Tl2TeS4 in C2/m
functional: r2SCAN+D4
formation energy from the elements: -0.13 eV per atom

MnPd₂Li in #225
functional: GGA-PBEsol
formation energy from the elements: -0.28 eV per atom

Sb₂GaPAs₂ in #44
functional: GGA-PBEsol
formation energy from the elements: 0.00 eV per atom

SrCoAl₂ in #11
functional: r²SCAN
formation energy from the elements: -0.25 eV per atom

Ca₂Al₂Te₅ in #164
functional: r2SCAN+D3(BJ)
formation energy from the elements: -1.09 eV per atom

AgMnF₃ in #221
functional: HSE06
remark: doubtful: it includes the strain energy of another functional's geometry
formation energy from the elements: -2.13 eV per atom

Ca₂N₂S in #15
functional: HSE06
remark: doubtful: it includes the strain energy of another functional's geometry
formation energy from the elements: -1.10 eV per atom

GeSi5N8 in I-4
functional: GGA-PBEsol
formation energy from the elements: -1.00 eV per atom

CsRbCu₂H₄ in #216
functional: LDA
formation energy from the elements: -0.21 eV per atom

Pt₃Ge in #74
functional: GGA-PBEsol
formation energy from the elements: -0.34 eV per atom

ZrTa₃C₃Si in #160
functional: LDA
remark: doubtful: it includes the strain energy of another functional's geometry
formation energy from the elements: -0.67 eV per atom

LaCoNiGa₅ in #15
functional: HSE06
remark: doubtful: it includes the strain energy of another functional's geometry
formation energy from the elements: -0.48 eV per atom

BaTiPb₂O₆ in #216
functional: r²SCAN
formation energy from the elements: -2.23 eV per atom

MoAu₂ in #63
functional: GGA-PBEsol
formation energy from the elements: 0.24 eV per atom

Sb₂Ga₂P₃As in #156
functional: r²SCAN
formation energy from the elements: -0.04 eV per atom

AgCS₃ in #167
functional: r²SCAN
formation energy from the elements: 0.18 eV per atom